a-SiO2 surface at a coverage of 4.1 OH/nm², band of the symmetric Si-C stretch of CH3 bonded to Si (one mode per cell) at the reacting site before the step O-H* + O-SiMe2(NMe2)* → (O)2SiMe2* + HNMe2 (earlier: SiMe2(NMe2)2 binds at O-H and loses NMe2 as HNMe2), computational cell 1.5 nm² in area by PBEsol (remark: one small patch, and a learned potential made the glass) -> avg. bond length (stretching bonds) 1.857 Å